Calculated properties

When an O vacancy holding one H (charge 0; as H on metal; the missing O was bonded to 1 In and 3 Zn; nearest metals Zn at 1.9 Å, Zn at 2.1 Å, Zn at 2.3 Å, In at 2.5 Å and Ga at 3.7 Å) in a-InGaZnO₄ (cooling rate 270 K/ps) is calculated with DFT-HSE06 (remark: not checked against measurements; a learned potential made the glass; the structure isn't a minimum in HSE06), the energy above the average of the two neighbouring charge states (positive values indicate a form that is never stable) is 0.74 eV.
When the reaction N-H* + BMe3 → N-BMe2* + CH4 (first ligand exchange) on β-Si3N4(0001) with 6.0 NH2 and 6.0 NH per nm² (1.50 nm² cell) is calculated with HSE06-D3(BJ)//r2SCAN+rVV10 with a ωB97M-V cluster correction (remark: not checked against measurements), the pre-reaction adsorption energy (negative = energetically favorable) is -0.90 eV, the reaction energy after byproduct desorption, relative to the separated reactants is -1.46 eV, the reaction energy from isolated reactants to adsorbed products (before desorption) is -1.59 eV and the desorption energy E_des of the gaseous product is 0.13 eV.
When an isolated Ga adatom on Cl-terminated Si(100)-(2×1) (one Cl per dimer atom) is calculated with r2SCAN+rVV10 (remark: this method missed its lab check on metal adatoms; may depend on the cell and k-mesh), the adsorption energy relative to the free atom (negative = bound) is -1.669 eV.
We ran DFT-r2SCAN on an O atom (bonded to 2 In and 2 Zn; 3.53 Å from the defect) at an O vacancy (charge +2; the missing O was bonded to 1 In and 2 Zn; nearest metals Zn at 2.0 Å, In at 2.1 Å, Zn at 2.4 Å, Zn at 3.4 Å and Zn at 3.4 Å) in amorphous oxide of In and Zn in the atomic ratio 1:1 (remark: not checked against measurements; a learned potential made the glass; includes a lasting rearrangement of the glass; without the cell's charged background, about 0.2 eV higher per unit of positive charge; with the core hole its sign may differ) and found that its initial-state oxygen 1s core-electron binding energy minus its mean value in the film without defects is 0.29 eV and its ΔEB(O 1s, initial state) with respect to the same site in the defect-free cell is 0.24 eV.
We ran DFT-HSE06 on N on Si's site with added H near the interface of pseudomorphic Si0.75Ge0.25 on Si(001) (0.3 Å into the Si from interface 1) (remark: one site in one model; not checked against measurements) and found that its binding energy Eb referenced to an isolated H atom, positive for a bound state, with the defect charge unchanged at 0 is 2.95 eV, its hydrogen binding energy referenced to the free atom (Fermi energy at the Si₀.₇₅Ge₀.₂₅ valence-band maximum, positive if favourable) is 2.82 eV, its energy gain on capture of a neutral H atom from vacuum (Fermi level at the centre of the Si₀.₇₅Ge₀.₂₅ gap, positive if exothermic) is 2.95 eV and its binding energy relative to an isolated H atom with the Fermi level at the conduction band minimum of Si₀.₇₅Ge₀.₂₅ (positive = bound) is 2.65 eV.
When H₂O(a) → OH(a) + H(a) on the Rh(111) surface with a preadsorbed fluorine density of 11.9 atoms/nm² (1.01 nm² cell) is calculated with rev-vdW-DF2 (remark: this method missed its lab check on clean surfaces' barriers), the activation barrier relative to the adsorbed reactant is 2.52 eV, the reverse barrier height, Eb,rev, from products at infinite separation on the surface is 0.56 eV, the Ea,app (from the gas-phase reactant) is 1.02 eV and the coverage-induced shift of the transition-state energy from its clean-surface value, both relative to the gas phase is 0.60 eV.
When subsurface O interstitial in Pt(111) (the most weakly bound atom of an adsorbed layer of 4.2 O atoms/nm² (2 per cell), with the others left on the surface, most stable site 2.15 to 4.3 Å deep) is calculated with rev-vdW-DF2 (remark: this method missed its lab check on pure metals), the energy referenced to oxygen adsorbed on the surface is 2.36 eV.
When Sb diffusion by exchange with a vacancy in Ti₅Si₃ (P6₃/mcm) (starting from Sb on Ti's site and a vacancy of Ti, whose lowest pair has Sb moved to Si's site, rich limits set by the pure elements or spontaneous vacancies, ignoring other compounds) is calculated with DFT-r2SCAN (remark: this method missed its lab check; an upper bound; diffusion in real samples may be far faster), the diffusion activation energy at the equilibrium vacancy concentration under Ti-rich conditions is 4.82 eV and the diffusion activation energy at the equilibrium vacancy concentration under Si-rich conditions is 3.51 eV.
We ran DFT-HSE06 on hydrogen interstitial (H_i) in amorphous In-Sn oxide with In:Sn = 5:1 (155-atom sample no. 3, Fermi level at the conduction band minimum, against ½H2) (remark: a learned potential made the glass; not checked against measurements; includes a lasting rearrangement of the glass) and found that its most-stable-site formation energy (charge -1, OH plus two adjacent trapped electrons) is -0.05 eV.
We ran r2SCAN on r2SCAN+rVV10 geometries on an O atom (bonded to H and O, and to Zn of the surface; donating an H bond to O; one of 2 alike) of intact adsorbed H2O2 on (0001)-oriented wurtzite-phase ZnO, surface-hydroxylated to 5.6 bridging OH groups/nm² (coverage 0.92 per nm²) (remark: the slab has an unscreened polarization field; at best metastable, as a reacted form is lower; a bond of the surface opens; less sure, as electrons probably drifted into a level that the hole pulls down) and found that its net Bader charge of the core-ionized oxygen atom, core-hole charge included is -0.40 e and its ΔN_Bader of the adsorbate (core-hole state minus ground state, overestimates charge transfer) is 0.41.
When a Pb atom occupying a Zr lattice site (PbZr) in m-ZrO₂ (net spin 1 μB at charge +1 and 0 μB at charge 0) is calculated with HISS, the ΔQ in the one-dimensional configuration coordinate diagram (+1/0) is 2.85 amu^½ Å and the maximum atomic displacement between charge states +1 and 0 is 0.16 angstrom.
When an O atom (bonded to 2 In and 1 Ga; 2.74 Å from the defect) at two interstitial H from a split H2 (charge 0; as one H on metal and a hydroxyl; the metals nearest to either H are In at 1.9 Å, In at 2.0 Å, In at 2.5 Å, In at 2.6 Å and In at 2.7 Å) in amorphous indium gallium zinc oxide with an atomic ratio of In:Ga:Zn = 10:1:1 is calculated with LAK on r2SCAN geometries (remark: such values missed their lab check; a learned potential made the glass), the C_Q(¹⁷O) is 4.44 MHz.
We ran DD-PBE0 + transition-state theory with r2SCAN prefactors on interstitial H in amorphous Ga-Zn oxide (Ga:Zn = 1:5) (150-atom sample no. 4) (remark: a learned potential made the glass; the activation energy is too high, to judge by measurements) and found that its log10(D [cm²/s]) (q = +1, T = 100 °C) is -15.9.
When Ga vacancy near the pseudomorphic Al₀.₅Ga₀.₅N/GaN(0001) interface (1.0 Å into the GaN from interface 1, the Ga face, (0001), of GaN against Al0.5Ga0.5N, at a site bonded to 4 N) is calculated with DFT-HSE06 (remark: one site in one model; the defect moves or rebonds away from this site; a broken-symmetry spin state; this method missed its lab check), the U_eff = E(q+1) + E(q−1) − 2E(q) at q = +1 is -0.19 eV.
We ran r2SCAN+rVV10 on the reaction Zr(NEtMe)4 → Zr(NEtMe)3* + NEtMe* (dissociative adsorption) on bare α-Al2O3(0001) (1.37 nm² cell) (remark: so low a frequency is only rough) and found that its TS imaginary frequency (lower bound) is 40 cm⁻¹.
We ran LC-ωPBE-D3(BJ)/SMD//B3LYP-D4 on aqueous H₂O₂ oxidation of the Si-C bond in a Si(OH)F₂-CH₃ cluster representing low-k SiCOH (3 further explicit waters, etchant at 1 mol/L, multistep oxidation) (remark: this method missed its lab check; in ωB97M-V/SMD it lies below a neighboring minimum, so is no barrier from that side) and found that its ΔG_TS1 referenced to the separate reactants (Si–O bond making and H transfer, T = 25 °C) is 51.6 kJ mol⁻¹.
When a free-standing 0.65 nm thick (0001) film of Os (P63/mmc) (3 atomic layers, with 7.7 Cl atoms/nm² adsorbed in an ordered layer on the top face) is calculated with RPBE on rescaled r2SCAN geometries, the electronic density of states D(EF) per atom of the conducting material is 0.680 states/(eV atom).
We ran r2SCAN ΔSCF on HSE06 geometries on a Si atom (bonded to 1 O at 1.64 Å, 1 N at 1.82 Å and 2 Si at 2.43 to 2.47 Å; bonded to the added N; 0.8 Å into the Si0.75Ge0.25 from the interface) at a Si dangling bond (backed by three Si, a centre of the Pb family) with N in place of the Si (charge 0; 1.2 Å into the Si0.75Ge0.25 from the interface) in a stack of SiO₂/Si₀.₇₅Ge₀.₂₅(110) system with the in-plane lattice parameter fixed to that of Si (remark: atoms' shifts narrowly missed their lab check; one small model of the interface; the frozen core made Si's shifts 12% too large in test molecules) and found that its Si 2p core-level shift relative to the same atom in the defect-free structure is 1.03 eV.
When Ge substituting for Al at the Σ3 (111)[1-10] symmetric tilt grain boundary in CsCl-type RhAl (one solute atom per 0.61 nm²) is calculated with DFT-r2SCAN (remark: not checked against measurements), the energy change on moving the solute from a substitutional site in bulk RhAl to the most stable segregation site is -0.85 eV.
We ran DFT-PBEsol on Cr at the [1-10] Σ19 (116) symmetric tilt grain boundary in bcc Mo (one solute atom per 0.61 nm²) (remark: only its sign in r2SCAN was checked against measurements) and found that its Rice-Wang strengthening energy per solute atom (positive = strengthening, negative = embrittling), solute left at its as-cleaved site is 0.97 eV.
We ran rev-vdW-DF2 on the band of the skeletal bend at C bonded to three C and Ru (mixed with the skeletal bend at CH2 bonded to two C; the highest in wavenumber of 4 such; one mode per cell) at the reacting site after the step Ru(EtCp)2 → C14H17Ru* + H* (Ru(EtCp)2 dissociates at a C-H bond of an ethyl's CH3) on Ir(111) surface with a (2×2) overlayer of O in fcc hollows at 0.25 ML coverage (1.0 nm² cell) (remark: such values missed their lab check in r2SCAN+rVV10; the product may have lower forms) and found that its harmonic vibrational frequency is 713 cm⁻¹.
We ran HSE06//r2SCAN+rVV10 on the reaction O(surface) + Cl2(g) → 2 Cl(surface) + 1/2 O2(g) on tetragonal SrTiO₃(001) with a SrO top layer, originally bare, after O-to-Cl substitution of 7.4 O per nm² at 2 Cl per replaced O (1.21 nm² cell) (remark: not checked against measurements; a rebuilt layer, which a real surface needn't reach) and found that its mean energy of reaction for building up this coverage from zero is -1.33 eV.
When B on Si's site next to F on O's site in HfSiO4 (I41/amd) (in its lowest form at each charge) is calculated with DFT-HSE06 (remark: not checked against measurements), the ΔEf (q = 0) at a hydrostatic volume change ΔV/V0 = -1.5% is -90 meV, the ΔEf (q = 0) at a hydrostatic volume change ΔV/V0 = +1.5% is 79 meV, the strain-induced shift in formation energy under -2% in-plane biaxial strain on (001), charge state q = 0 is -118 meV, the strain-induced shift in formation energy under +2% in-plane biaxial strain on (001), charge state q = 0 is 54 meV, the E_form(ε = -1%) − E_form(ε = 0), uniaxial σ ∥ [100], q = 0, lowest-energy orientation is -57 meV and the E_form(ε = +1%) − E_form(ε = 0), uniaxial σ ∥ [100], q = 0, lowest-energy orientation is -17 meV.
We ran PBEsol (partly with r2SCAN force constants) + T-matrix and Boltzmann transport on Na in an interstitial position (Naᵢ) in cubic InP (F-43m) (charge +1, no free-carrier scattering, 1e20 defects/cm³) (remark: the same calculation in r2SCAN missed its lab check on dopants that give free carriers; the defect's scattering is probably a little low) and found that its lattice thermal conductivity κL at 300 K for a boundary mean free path of 20 nm is 3.42 W/m-K, its lattice thermal conductivity κL at 300 K for a boundary mean free path of 100 nm is 7.62 W/m-K and its lattice thermal conductivity κL at 300 K for a boundary mean free path of 1000 nm is 16.8 W/m-K.
When P on Si's site next to vanadium (V, which isn't a vacancy) on Si's site in 4H-SiC (P63mc) (4H polytype, charge +1, spin 1/2, on the quasi-cubic site of Si and the quasi-cubic site of Si, about C1 symmetry, nucleus: C with 3 Si at 1.87 to 1.89 Å and 1 V at 1.95 Å, 1.95 Å from the atom with the most spin) is calculated with DD-PBE0 on HSE06 geometries, the A_iso(¹³C) is -16.8 MHz, the dipolar ¹³C hyperfine coupling constant T (A∥ = a_iso + 2T) is 0.82 MHz and the Voronoi atomic spin population ρ is -0.018 electrons.
When an In atom (bonded to 6 O at 2.12 to 2.52 Å) in amorphous In-Zn oxide (In:Zn = 2:1) (defect-free, quenched sample 8) is calculated with HSE06 on r2SCAN geometries (remark: such values missed their lab check, which had only other elements; a learned potential made the glass; the sign means little, as η is near 1), the QCC C_Q for In-115 is 114 MHz.
When substitutional Ti replacing one Si atom at a depth of 5.4 Å beneath the Si-terminated C49-TiSi₂(021) surface (axes a < c < b) is calculated with rev-vdW-DF2 (remark: this method missed its lab check on pure metals; the real surface would probably be partly covered by its own adatoms), the substitution energy E_sub (Ti on the Si site, elemental solid reference states) is 0.60 eV.
When a neutral O atom on As's site in clean (110)-oriented AlAs surface (1.36 nm² cell) is calculated with HSE06-D3(BJ)//r2SCAN+rVV10 (remark: r2SCAN+rVV10 missed its lab check; includes a rearrangement of the surface; the dopant has lost some of that site's bonds), the surface segregation energy referenced to layer 6, negative if favored is -1.12 eV, the ΔE_seg from layer 6 to layer 2, negative when the atom prefers layer 2 is -0.69 eV, the 6th-to-3rd-layer segregation energy, negative when segregation is favoured is -0.02 eV and the energy change on moving the atom from the sixth to the fourth layer is 0.12 eV.
We ran LAK on r2SCAN geometries on a Ga atom (bonded to 4 O; to 5 O without the defect; 3.98 Å from the defect) at an O vacancy with one H 3.0 Å away (charge +1; as H on metal; the missing O was bonded to 2 In and 2 Ga; the metals nearest to the vacant site are In at 2.2 Å, Ga at 2.4 Å, Ga at 2.4 Å, In at 2.8 Å and Ga at 3.4 Å) in amorphous oxide of In and Ga in the atomic ratio 1:1 (remark: such values missed their lab check; a learned potential made the glass) and found that its gallium-71 quadrupolar coupling C_Q is -23.7 MHz.
We ran r2SCAN on HSE06 geometries on a complex of a Lu atom occupying a Hf lattice site and a C atom occupying an O lattice site (LuHf–CO) in baddeleyite-type HfO₂ (charge 0, spin 1/2, on the O site with 3 Hf at a mean 2.08 Å, about C1 symmetry, nucleus: O with 3 Hf at 2.04 to 2.13 Å, 2.72 Å from the atom with the most spin) and found that its Voronoi atomic spin population ρ is 0.034 electrons.
We ran PBE0-D3(BJ)//ωB97X-D3(BJ) on the gas-phase dissociation SnMe3(NiPr2) → SnMe2(NiPr2) + CH3 (remark: not checked against measurements) and found that its BDE at 0 K is 2.71 eV.
When an O atom (neighbours Zn at 1.99 Å (which has 4 O), Zn at 2.00 Å (4 O), In at 2.33 Å (6 O), In at 2.42 Å (6 O), In at 2.58 Å (6 O); 2.69 Å from the defect) at an O vacancy holding one H (charge -1; as H on metal; the missing O was bonded to 1 In and 3 Zn; nearest metals Zn at 2.0 Å, Zn at 2.2 Å, In at 2.2 Å, Zn at 2.4 Å and Zn at 3.2 Å) in amorphous In-Ga-Zn oxide (In:Ga:Zn = 2:1:3) is calculated with LAK on r2SCAN geometries (remark: such values missed their lab check; a learned potential made the glass; it may ionize in a larger cell; metals trap two of the electrons, and in HSE06 such forms are almost never as stable as charge +1; the sign means little, as η is near 1), the C_Q(¹⁷O) is 1.84 MHz and the EFG tensor asymmetry is 0.90.